CaZnPH (space group R-3m), (11-20) face, 9.9 Å film
functional: HSE12
ionization potential: 4.62 eV

SnZnSSe, In substituting for Zn in a sheet, 1 in 9
functional: HSE12s
remark: doubtful: the k-mesh, or the interpolation on it, may be too coarse
ionization potential: 4.21 eV

Ga2BN2P (space group Imm2), (100) surface, 4.8 Å film
functional: hybrid DFT (HSE06)
ionization potential: 5.77 eV

HfZrTi2Se8 (space group C2/m), 2D sheet, 1 layer
functional: r²SCAN+D3(BJ)
ionization potential: 5.60 eV

K2CuNbSe4 (space group Fddd), (010) face, 16.7 Å film
functional: BEEF-vdW
ionization potential: 4.84 eV

HgGa2Se2 (space group C2/m), (010) face, 5.6 Å film
functional: DFT (PBEsol)
ionization potential: 5.18 eV

Y2ScN3 (space group Immm), (010) face, 7.1 Å film
functional: hybrid DFT (HSE06)
ionization potential: 3.71 eV

Pb3SnSe4 (space group P4/mmm), (110) surface, 6.1 Å film
functional: DFT (PBEsol)
ionization potential: 4.29 eV

Ca5As4P4 (space group C2/m), (010) face, 18.1 Å film
functional: hybrid DFT (HSE06)
ionization potential: 4.04 eV

romarchite (stannous oxide), 2D sheet, 1 layer
functional: r²SCAN+D3(BJ)
ionization potential: 5.79 eV
experiment: SnO (P4/nmm): ionisation energy = 4.65 eV (film, p-type, measured in air, photoelectron spectroscopy in air)

SrCaMgP2, film, in (110) orientation,, about 8 Å thick (on the ordered crystal's own axes), with Ba for the outermost Ca
functional: DFT (LDA)
ionization potential: 2.66 eV

CaSb2F12 (space group P-1), 2D sheet, 1 layer
functional: HISS+SOC
ionization potential: 13.52 eV

GaBNP (space group P3m1), (11-20) surface, 6.4 Å film
functional: r²SCAN+D4
ionization potential: 5.48 eV

AuGaTe3 (space group P-1), (110) face, 13.3 Å film
functional: mTASK
ionization potential: 5.10 eV

InGa5Te3Se3, neutral selenium antisite on the tellurium site (Se_Te) (site 1 of 3) in a sheet, 36-atom cell
functional: DFT (r2SCAN)
ionization potential: 5.56 eV

SbBO3, zinc on the antimony site (Zn_Sb) in a sheet, 1 in 6
functional: DFT (r2SCAN)
remark: doubtful
ionization potential: 6.25 eV